Computed values

According to PBE, β-ruthenium tetraphosphide (P-1) has a calculated least direct gap of 1.26 eV. When RuP4 (P-1) is measured, the band gap is 0.64 eV (h, triclinic, powder, 400 to 550 K, thermal gap, twice the resistivity activation energy, resistivity vs temperature). At the PBE0 level, tetraindium tritelluride (Pnnm) (geometry optimized at the r²SCAN+rVV10 level) shows a calculated least direct gap of 1.01 eV. In the lab, it shows a band gap of 0.48 eV (In4Se3 type, orthorhombic, direct).